| compound | symmetry | system | functional | remark | γ_surf [J/m2] | measured |
|---|---|---|---|---|---|---|
| CsCl-type HfRu | - | (110) surface, thickness t = 13.8 Å | PET-OMAD-S (machine-learned potential) | - | 2.33 | - |
| orthorhombic InAlN₂ | #33 | (100) surface, thickness t = 5.7 Å | DFT (LDA) | doubtful: it includes the strain energy of another functional's geometry | 1.86 | - |
| phenacite-type Ge₃N₄ | - | (0001) surface, thickness t = 6.2 Å | DFT-PBE | doubtful: it includes the strain energy of another functional's geometry | 1.85 | - |
| tetragonal LaOCl | - | (100) surface, thickness t = 4.1 Å | DFT-r2SCAN | - | 0.54 | - |
| trigonal CdZnTe₂ | #156 | (112̄0) surface, thickness t = 8.8 Å | DFT-r2SCAN | - | 0.22 | - |
| orthorhombic TaWMo | #42 | (010) surface, thickness t = 4.6 Å | DFT (LDA) | doubtful: it includes the strain energy of another functional's geometry | 3.31 | - |
| Al2O3 | Pnnm | (010) surface, 14.6 Å film | PBE+D3(BJ) | doubtful: it includes the strain energy of another functional's geometry | 1.82 | Al2O3 (phase not stated): mean surface energy = 0.9 J/m² |
| hexagonal close-packed Ni | - | (0001) surface, thickness t = 10.0 Å | EAM (force field) | - | 1.75 | Ni (Fm-3m): mean surface energy = 1.73 J/m² |
| orthorhombic HfO₂ | #61 | (001) surface, thickness t = 15.1 Å | DFT-PBEsol | - | 1.84 | - |
| Ta2NbWMo2 | Cmm2 | (010) surface, 9.2 Å film | DFT-PBEsol | - | 2.83 | - |
| trigonal Na₃Li₃Sb₂ | #156 | (112̄0) surface, thickness t = 12.7 Å | DFT-PBE | - | 0.33 | - |
| rhombohedral Li₄Ag₂PbBi | #160 | (112̄0) surface, thickness t = 4.7 Å | r²SCAN+SOC | doubtful: it includes the strain energy of another functional's geometry | 0.53 | - |